DFT results

With r²SCAN, we obtain for HfTaGaC (R3m, No. 160) a calculated band gap of 0.00 eV. As measured, PbHfS3 (Pnma) has a density of 6.84 g/cm³ (orthorhombic, X-ray density). Calculations on PbHfS$_3$ (Pnma, No. 62) with r²SCAN+rVV10 yield a density of 6.81 g/cm³, an energy above competing phases of -17 meV/atom and a cohesive energy of 5.17 eV/atom. With r²SCAN+U, we obtain for Sr4Ni2V2O11 (R-3m) a formation energy of -2.62 eV/atom. Calculations on Li$_2$RhF$_6$ (P4$_2$/mnm, No. 136) with GGA-PBE yield a density of 3.75 g/cm³, an energy above competing phases of -61 meV/atom, a cohesive energy of 3.97 eV/atom and a states at Fermi level of 0.74 per eV per atom.